First-principles data

PBE0-D3(BJ)//ωB97X-D3(BJ) predicts that the gas-phase dissociative electron attachment e⁻ + Sn(CH2SiMe3)Cl3 → Sn(CH2SiMe3)Cl2 + Cl⁻ (remark: not checked against measurements) has a 0 K thermochemical limit for the reaction of 0.18 eV. harmonic transition-state theory on optB88-vdW//rev-vdW-DF2 predicts that the surface dissociation step H2(ad) → 2 H(ad) on molybdenum(110) with a pre-existing oxygen coverage of 10.7 atoms per nm² (surface cell area 1.12 nm²) (remark: the same calculation in rev-vdW-DF2 missed its lab check on clean surfaces' barriers; the layer has a lower arrangement that the search missed) has a lg(k_fwd/s⁻¹) at 200 °C of 11.6, a lg(k_fwd/s⁻¹) at 300 °C of 11.8, a lg(k_fwd/s⁻¹) at 400 °C of 11.9 and a common logarithm of the reaction probability per surface collision from the gas phase at 300 °C, layer blocking not included of -1.9. a mean-field microkinetic model on optB88-vdW//rev-vdW-DF2 (worse than guessing on published processes) gives AB-type thermal ALD of NiSi on the Ni/Si-terminated (111) face of NiSi (A = CpNi(allyl), B = SiH3Cl) (doses: 10 Pa for 2 s then 100 Pa for 10 s, with 5 s purges) (remark: this model missed its lab check; the model has no sink for the precursor's carbon, so any that stays limits growth; no growth of NiSi, with solid C favoured; that may be false, as this functional puts deposition too far uphill) a net Ni GPC at 400 °C of 0.00 atoms/nm² and a net Si GPC at 400 °C of 0.00 atoms/nm². DD-PBE0 on r²SCAN geometries gives an extra Mg atom in amorphous LaAlO3 (charge +2, Fermi level at mid-gap, mean over cells' lowest sites) (remark: not checked against measurements; a learned potential made the glass) a dissolution energy with respect to a free Mg atom of -4.67 eV. r²SCAN-D4//ωB97X-D3(BJ) predicts that the gas-phase ion-pair formation e⁻ + GeMeI3 → GeI3⁻ + CH3⁺ + e⁻ (remark: not checked against measurements) has a 0 K thermochemical limit for the reaction of 9.17 eV. RPBE//rev-vdW-DF2 gives the reaction Ir(EtCp)(CO)2(g) → Ir(s) + 23/4 C(s) + CO2(g) + 9/4 CH4(g) (remark: this method missed its lab check, putting depositions too far uphill) a ΔEel for the reaction of -2.79 eV, a free energy of reaction, ΔGr, at 200 °C and a partial pressure of 1 bar for each gas of -4.00 eV, a free energy of reaction, ΔGr, at 300 °C and a partial pressure of 1 bar for each gas of -4.22 eV and a free energy of reaction, ΔGr, at 400 °C and a partial pressure of 1 bar for each gas of -4.43 eV. DD-PBE0 on r²SCAN geometries gives Li interstitial in a-In2O3 (EF at midgap) (remark: not checked against measurements; a learned potential made the glass) a stable charge state q of 1 e. r²SCAN+rVV10 predicts that a gain peak (mostly the C-H stretch of CH bonded to two C) in the infrared difference spectrum (after less before, reacting groups only, field normal to the surface, 20 cm-1 line width) of the step O-H* + SiPh(OMe)3 → O-SiPh(OMe)2* + MeOH on OH-terminated amorphous SiO2 (4.1 OH nm⁻²) (cell area 1.5 nm²) (remark: such values missed their lab check in r2SCAN+rVV10; one small patch, and a learned potential made the glass; the product may have lower forms) has a harmonic frequency ω of 3166 1/cm. binary-encounter-Bethe (BEB) theory on Hartree-Fock orbitals with an ωB97M-V threshold predicts that gaseous Co(acac)3 (name: tris(acetylacetonato)cobalt) (remark: not checked against measurements; Hartree-Fock's electronic state may differ from DFT's) has a peak electron-impact total ionization cross section (TICS) of 44.4 Å² and an electron energy E_max at peak ionization cross section of 84 eV. r²SCAN+rVV10//rev-vdW-DF2 predicts that the surface reaction Ir(CH2CHCH)(CO)3_ads → Ir(CO)3_ads + CH2CHCH_ads over Ir(111) (remark: the same calculation in rev-vdW-DF2 missed its lab check) has an energy barrier for the surface reaction from the adsorbed initial state of 0.00 eV. rev-vdW-DF2 predicts that the reaction CH3C(CH3)CHC(CH3)CH3* → Hdmpd* + H* on Ru(0001) (Hdmpd: 2,4-dimethyl-1,3-pentadiene) has a C–H distance in the transition state, breaking bond of 1.54 Å, a ν‡ (magnitude of the imaginary frequency, fixed slab) of 926 1/cm, a net charge on the adsorbate at the saddle point (Bader partitioning) of -0.42 e and an E_ZPE(TS) − E_ZPE(IS) of -0.14 eV. r²SCAN+rVV10 predicts that a free-standing (-111) film of 6 cation layers cut from monoclinic (P21/c) HfO2 (bare, doped with 1 N for O and 1 F for O per 44 Å² cell, dopants in the outermost cation layer) (remark: not checked against measurements) has a mean number of cations bound to N of 4, a mean N–ligand bond length of 2.110 Å, an avg. N partial charge (Bader) of -1.69 e, a mean number of cations bound to F of 2, a mean F–ligand bond length of 2.160 Å and an avg. F partial charge (Bader) of -0.77 e.